Calculated properties

melt-quenched amorphous InGaZnO$_{4}$ (quench rate 3 K/ps), O atom (bonded to 1 In, 1 Ga and 2 Zn; 2.72 Å from the defect) at interstitial H (charge -1; as H on metal; nearest metals In at 1.9 Å, In at 2.0 Å, Ga at 2.7 Å, Ga at 2.8 Å and Zn at 3.0 Å) by HSE06 on r2SCAN geometries (remark: such values missed their lab check; a learned potential made the glass; usually not the lowest form at this charge) -> electric quadrupole coupling constant C_Q of the O-17 nucleus -3.60 MHz